First-principles data

| crystal | case | theory | shortest bond length from W to F [Å] | longest bond length from W to F [Å] | bond length from W to oxo [Å] | bond length from W to hydroxide [Å] |
|---|---|---|---|---|---|---|
| WOF5(OH)²⁻ ion in water solution | pentagonal bipyramidal, S = 0 | B3LYP-D4/C-PCM with no outer waters | 1.978 | 2.019 | 1.732 | 2.001 |